Simulation summary

With r2SCAN-D4/SMD//B3LYP-D4, we obtain for H<sub>2</sub>O + Sn(OH)(CH<sub>3</sub>)<sub>2</sub>(OSn(OH)<sub>2</sub>(CH<sub>3</sub>)) → Sn(OH)<sub>2</sub>(CH<sub>3</sub>)<sub>2</sub> + Sn(OH)<sub>3</sub>(CH<sub>3</sub>) (in water) (purely implicit solvation in pure water, undissociated molecules at 1 M) (remark: checked against only a few measurements) a Gibbs free energy of reaction at 25 °C of -4.5 kJ/mol.
With ωB97M-V/C-PCM//B3LYP-D4, we obtain for the reaction HCl + Ga(OH)<sub>2</sub>(NHGaF<sub>2</sub>(H<sub>2</sub>O))(H<sub>2</sub>O) → Ga(OH)<sub>2</sub>(NH<sub>2</sub>)(H<sub>2</sub>O) + GaF<sub>2</sub>Cl(H<sub>2</sub>O) in water (purely implicit solvation in pure water, undissociated molecules at 1 M) (remark: checked against only a few measurements) a Gibbs free energy of reaction at 25 °C of -51.7 kJ/mol.
With DLPNO-CCSD(T)/CBS//B3LYP-D4 plus ωB97M-V/SMD solvation, we obtain for the aqueous reaction with reactants NH<sub>2</sub>OH and SiH(OH)<sub>2</sub>(SiH<sub>3</sub>) and products SiH(OH)<sub>2</sub>(ONH<sub>2</sub>) and SiH<sub>4</sub> (purely implicit solvation in pure water, undissociated molecules at 1 M) (remark: checked against only a few measurements) a Gibbs free energy of reaction at 25 °C of -115.5 kJ/mol.
With DLPNO-CCSD(T)/CBS//B3LYP-D4 plus ωB97M-V/SMD solvation, we obtain for H<sub>2</sub>O + Hf(OH)<sub>3</sub>(OHfF<sub>2</sub>(OH)) → HfF<sub>2</sub>(OH)<sub>2</sub> + Hf(OH)<sub>4</sub> (in water) (purely implicit solvation in pure water, undissociated molecules at 1 M) (remark: checked against only a few measurements) a Gibbs free energy of reaction at 25 °C of 12.1 kJ/mol.
With ωB97M-V/SMD//B3LYP-D4, we obtain for the reaction HCl + Ga(OH)<sub>2</sub>(NHGaF(OH)(H<sub>2</sub>O))(H<sub>2</sub>O) → Ga(OH)<sub>2</sub>(NH<sub>2</sub>)(H<sub>2</sub>O) + GaFCl(OH)(H<sub>2</sub>O) in water (purely implicit solvation in pure water, undissociated molecules at 1 M) (remark: checked against only a few measurements) a Gibbs free energy of reaction at 25 °C of -65.8 kJ/mol and an electronic energy of reaction of -58.0 kJ/mol.
Calculations on the aqueous reaction with reactants HF and Ge(GeH<sub>3</sub>)<sub>2</sub>(OGeH<sub>3</sub>)<sub>2</sub> and products GeF(GeH<sub>3</sub>)(OGeH<sub>3</sub>)<sub>2</sub> and GeH<sub>4</sub> (purely implicit solvation in pure water, undissociated molecules at 1 M) with ωB97M-V/SMD//B3LYP-D4 (remark: checked against only a few measurements; the continuum hydrates HF too weakly) yield a Gibbs free energy of reaction at 25 °C of -58.3 kJ/mol and an electronic energy of reaction of -49.3 kJ/mol.
Calculations on the aqueous reaction H2O2 + Al(OH)2(OAlCl2(H2O))(H2O) → AlCl2(OOH)(H2O) + Al(OH)3(H2O) (undissociated molecules at 1 mol/L in pure water, no explicit solvent) with ωB97M-V/SMD//B3LYP-D4 (remark: checked against only a few measurements) yield a Gibbs free energy of reaction at 25 °C of 56.7 kJ/mol and an electronic energy of reaction of 72.0 kJ/mol.
Calculations on the reaction in water from reactants H<sub>3</sub>PO<sub>4</sub> and Si(OH)(GeH<sub>3</sub>)<sub>3</sub> to products H<sub>2</sub>O and Si(GeH<sub>3</sub>)<sub>3</sub>(OP(O)(OH)<sub>2</sub>) (purely implicit solvation in pure water, undissociated molecules at 1 M) with r2SCAN-D4/SMD//B3LYP-D4 (remark: checked against only a few measurements) yield a Gibbs free energy of reaction at 25 °C of 6.3 kJ/mol.
Calculations on the aqueous reaction CH3C(O)OOH + SiF3(AsH2) → CH3COOH + SiF3(OAsH2) (undissociated molecules at 1 mol/L in pure water, no explicit solvent) with r2SCAN-D4/SMD//B3LYP-D4 (remark: checked against only a few measurements) yield a Gibbs free energy of reaction at 25 °C of -373.7 kJ/mol.
Calculations on the aqueous reaction H2O2 + Sn(OH)3(OSnF3) → SnF3(OOH) + Sn(OH)4 (undissociated molecules at 1 mol/L in pure water, no explicit solvent) with LC-ωPBE-D3(BJ)/SMD//B3LYP-D4 (remark: checked against only a few measurements) yield a Gibbs free energy of reaction at 25 °C of 28.9 kJ/mol.
Calculations on H2O + Al(OH)2(NHAlCl2(H2O))(H2O) = Al(OH)2(NH2)(H2O) + AlCl2(OH)(H2O) (aqueous, left to right) (solutes in molecular (undissociated) form, 1 M in pure water, implicit solvation only) with PBE0-D3(BJ)/SMD//B3LYP-D4 (remark: checked against only a few measurements) yield a Gibbs free energy of reaction at 25 °C of -20.1 kJ/mol.
With r2SCAN-D4/SMD//B3LYP-D4, we obtain for HF + Ga(NH<sub>2</sub>)<sub>2</sub>(NH<sub>3</sub>)(NHGa(NH<sub>2</sub>)<sub>2</sub>(NH<sub>3</sub>)) → GaF(NH<sub>2</sub>)<sub>2</sub>(NH<sub>3</sub>) + Ga(NH<sub>2</sub>)<sub>3</sub>(NH<sub>3</sub>) (in water) (purely implicit solvation in pure water, undissociated molecules at 1 M) (remark: checked against only a few measurements; the continuum hydrates HF too weakly) a Gibbs free energy of reaction at 25 °C of -74.8 kJ/mol.
Calculations on the reaction H<sub>2</sub>O<sub>2</sub> + In(OH)<sub>2</sub>(NHInF<sub>2</sub>(H<sub>2</sub>O))(H<sub>2</sub>O) → InF<sub>2</sub>(OOH)(H<sub>2</sub>O) + In(OH)<sub>2</sub>(NH<sub>2</sub>)(H<sub>2</sub>O) in water (purely implicit solvation in pure water, undissociated molecules at 1 M) with DLPNO-CCSD(T)/CBS//B3LYP-D4 plus ωB97M-V/SMD solvation (remark: checked against only a few measurements) yield a Gibbs free energy of reaction at 25 °C of 23.0 kJ/mol.
With PBE0-D3(BJ)/SMD//B3LYP-D4, we obtain for the aqueous reaction with reactants S(O)<sub>2</sub>(OH)(OOH) and SiF<sub>2</sub>(OH)(CH<sub>2</sub>SiH<sub>3</sub>) and products H<sub>2</sub>SO<sub>4</sub> and SiF<sub>2</sub>(OH)(OCH<sub>2</sub>SiH<sub>3</sub>) (purely implicit solvation in pure water, undissociated molecules at 1 M) (remark: checked against only a few measurements) a Gibbs free energy of reaction at 25 °C of -310.9 kJ/mol.
With DLPNO-CCSD(T)/CBS//B3LYP-D4 plus ωB97M-V/SMD solvation, we obtain for the aqueous reaction SiF3(C≡CH) + H2O → C2H2 + SiF3(OH) (purely implicit solvation in pure water, undissociated molecules at 1 M) (remark: checked against only a few measurements) a Gibbs free energy of reaction at 25 °C of -73.4 kJ/mol.
Calculations on the aqueous reaction with reactants NH<sub>2</sub>OH and SiH(GeH<sub>3</sub>)<sub>3</sub> and products Si(GeH<sub>3</sub>)<sub>3</sub>(ONH<sub>2</sub>) and H<sub>2</sub> (purely implicit solvation in pure water, undissociated molecules at 1 M) with ωB97M-V/C-PCM//B3LYP-D4 (remark: checked against only a few measurements) yield a Gibbs free energy of reaction at 25 °C of -37.3 kJ/mol.